rev-vdW-DF2 gives WMoSe2Te2 (space group Cm) (-2.4% uniaxial strain along [010]) an average electron effective mass of 0.48 m₀.